{"compound": "YbZrWO₆", "space_group": "P4mm", "method": "DFT (r2SCAN)", "remark": "doubtful: so small a gap may close between the k-points; 4f levels left out", "theoretical band gap Eg [eV]": 0.04}
{"compound": "WReO6", "system": "sheet", "method": "revPBE", "theoretical band gap Eg [eV]": 0.00}
{"compound": "TiSe2", "system": "sheet, -1.5% biaxial strain in its plane", "method": "DFT-PBE", "theoretical band gap Eg [eV]": 0.00}
{"compound": "MgZnSn₂O₆", "space_group": "R3", "system": "+2% biaxial strain in the (0001) plane", "method": "HSE06@PBE", "theoretical band gap Eg [eV]": 3.50}
{"compound": "cubic lithium bismuthide", "space_group": "Fm3̄m", "system": "+2.4% biaxial strain in the (001) plane", "method": "PBE0@PBE", "theoretical band gap Eg [eV]": 1.30, "experimental value": "unstrained Li3Bi (Fm-3m): band gap 0.7 eV (thermal gap)"}
{"compound": "Y₄AlN₅", "space_group": "R3̄m", "method": "optB88-vdW", "theoretical band gap Eg [eV]": 0.31}
{"compound": "AgCu₄NiSn₂", "space_group": "Amm2", "system": "-0.5% biaxial strain in the (100) plane", "method": "DFT-PBE", "theoretical band gap Eg [eV]": 0.00}
{"compound": "trigonal tellurium", "space_group": "P3₁21", "system": "+3% biaxial strain in the (0001) plane, other dimensions held", "method": "PBE+D3(BJ)", "remark": "doubtful: the gap is so narrow that the bands may be crossed or inverted", "theoretical band gap Eg [eV]": 0.11, "experimental value": "unstrained Te (hexagonal, P3121): band gap 0.33 eV"}
{"compound": "Cs₂AgYF₆", "space_group": "P4/mmm", "system": "P4/mmm order with 33% unlike pairs", "method": "hybrid DFT (HSE06)", "theoretical band gap Eg [eV]": 2.65}
{"compound": "TiTaC2", "space_group": "Pmmn", "system": "+2.4% uniaxial strain along [100]", "method": "DFT (r2SCAN)", "theoretical band gap Eg [eV]": 0.00}
{"compound": "AuSn", "space_group": "R3̄m", "method": "DFT-PBE", "theoretical band gap Eg [eV]": 0.00, "experimental value": "AuSn (B8_1, P63/mmc): band gap 0 eV (a metal, no gap)"}
{"compound": "yttrium tantalate (YTaO₄)", "space_group": "P4̄m2", "method": "PW91", "theoretical band gap Eg [eV]": 2.39, "experimental value": "YTaO4 (phase not stated): optical gap 5.0 eV (luminescence excitation spectrum)"}
{"compound": "W₃MoSe₄Te₄", "space_group": "Cm", "system": "-0.8% biaxial strain in the (100) plane", "method": "PBE+D3(BJ)", "theoretical band gap Eg [eV]": 0.66}
{"compound": "KLuSTe", "space_group": "R3m", "method": "DFT-PBE", "theoretical band gap Eg [eV]": 1.31}
{"compound": "Sn₃TiS₅Se₃", "space_group": "P3m1", "method": "DFT (LDA)", "theoretical band gap Eg [eV]": 0.21}
{"compound": "WMo₂ReTe₈", "system": "ultrathin sheet", "method": "DFT-PBE", "theoretical band gap Eg [eV]": 0.00}